Computed values

GeNa2O3 in #36 ((001) biaxial strain, ε = +3%) was studied in PBEsol, where its mean electron effective mass equals 0.42 electron masses.
Within MACE-MPA-0 (machine-learned potential), CNNbV in #160 ((0001) biaxial strain, ε = -1.6%) is found to have a volume of 9.9 Å³ per atom.
CdS8Zn7 in #156 (+1.8% shear, axes [0001] and [1-100]) was studied in PW91, where its calculated band gap equals 1.51 eV.
AlGaIn2O6 in #187 ((0001) biaxial strain, ε = -2.25%) was studied in PBE0@PBE, where its calculated smallest direct gap equals 4.384 eV.